{"compound": "InGaAlAs3", "space_group": "P3m1", "method": "PBE", "remark": "doubtful: the gap is so narrow that the bands may be inverted", "hole mass (harmonic mean over directions) [m_e]": 0.069}
{"compound": "Al5PAs2Sb2", "space_group": "Cm", "system": "-2.4% uniaxial strain along [001]", "method": "r2SCAN", "hole mass (harmonic mean over directions) [m_e]": 0.344}
{"compound": "cubic CdF2", "system": "-4.5% uniaxial strain along [110], other dimensions held", "method": "vdW-DF-C09", "remark": "doubtful", "hole mass (harmonic mean over directions) [m_e]": 2.748}
{"compound": "GaB4P5", "space_group": "Cm", "system": "+1.2% biaxial strain in the (001) plane", "method": "GFN1-xTB (tight binding)", "hole mass (harmonic mean over directions) [m_e]": 0.227, "energy relative to the unstrained cell [meV/atom]": 3.337, "mean in-plane stress, positive in tension [GPa]": 3.139}
{"compound": "Nb2O5", "space_group": "Pmm2", "system": "+1% biaxial strain in the (010) plane, other dimensions held", "method": "LDA", "hole mass (harmonic mean over directions) [m_e]": 1.879}
{"compound": "CrF2", "space_group": "P21/c", "system": "+0.75% uniaxial strain along [100]", "method": "r2SCAN", "remark": "doubtful", "hole mass (harmonic mean over directions) [m_e]": 5.689}
{"compound": "ZrTi2GeO8", "space_group": "P2", "system": "-1.5% uniaxial strain along [010]", "method": "GLLB-SC", "remark": "doubtful", "hole mass (harmonic mean over directions) [m_e]": 4.318}
{"compound": "PbBi2TiO6", "space_group": "R3", "method": "LDA+U", "hole mass (harmonic mean over directions) [m_e]": 0.907}
{"compound": "TaNbO5", "space_group": "Pm", "system": "-1.5% uniaxial strain along [001]", "method": "PBE", "remark": "doubtful", "hole mass (harmonic mean over directions) [m_e]": 2.088}
{"compound": "In4P2AsSb", "space_group": "P-4m2", "system": "at 8 GPa", "method": "PBEsol", "remark": "doubtful: the gap is so narrow that the bands may be inverted", "hole mass (harmonic mean over directions) [m_e]": 0.076}
{"compound": "Sn2ZrTiO6", "space_group": "Pmm2", "method": "rVV10", "remark": "doubtful", "hole mass (harmonic mean over directions) [m_e]": 0.543}
{"compound": "LaLuAl2O6", "space_group": "I-42m", "method": "AM05", "hole mass (harmonic mean over directions) [m_e]": 1.003}